DFT results

1. Ti2FeCo (space group P4/mmm): r2SCAN plasma frequency ωp 4.80 eV, √⟨v_F²⟩ 5.18 ×10⁵ m/s, resistivity–mean free path product (ρλ) 11.4 ×10⁻¹⁶ Ω m², smallest principal plasma frequency 4.76 eV, maximum plasma frequency 4.82 eV, best-axis ρλ 11.1 ×10⁻¹⁶ Ω m²
2. Sc4C2S (space group Cmcm): r2SCAN electronic DOS at the Fermi energy 0.36 per eV per atom
3. quaternary Heusler MnFeCoGa: r2SCAN Im ε_inter at ħω = 0.5 eV 76, Im ε_inter at ħω = 0.75 eV 42, Im ε_inter at ħω = 1 eV 32, Im ε_inter at ħω = 1.25 eV 29, Im ε_inter at ħω = 1.5 eV 27, Im ε_inter at ħω = 2 eV 26
4. Ba2AlGe2 (space group Ibam): r2SCAN mean Bader charge on barium atoms 1.22 e, mean Bader charge on aluminum atoms 1.40 e, mean Bader charge on germanium atoms -1.92 e
5. InNbB2O6 (space group Pmn21, no. 31): HSE06 computed Eg (direct) 3.26 eV, computed band gap in the presence of spin-orbit coupling 3.25 eV
6. intermetallic BaIn3 (space group P63/mmc, no. 194): r2SCAN electronic DOS at the Fermi energy 0.52 per eV per atom
7. USeI (space group Pmmn): r²SCAN+rVV10 in-plane me* 1.9 m_0, conduction-band density-of-states effective mass 3.8 m_0, Nc at 300 K 1.9e+20 cm⁻³, energy separation to the next conduction band of the same spin 0.00 eV, density of states effective mass of holes 23 m_0, valence band effective density of states Nv at 300 K 2.8e+21 cm⁻³
8. Ni2Mn3V(PO4)6 (space group P1, no. 1): r²SCAN+U single-crystal elastic constant C24 -9.3 GPa, single-crystal elastic constant C25 -6.7 GPa, single-crystal elastic constant C26 22.9 GPa, single-crystal elastic constant C34 -12.8 GPa, single-crystal elastic constant C35 22.6 GPa, single-crystal elastic constant C36 3.9 GPa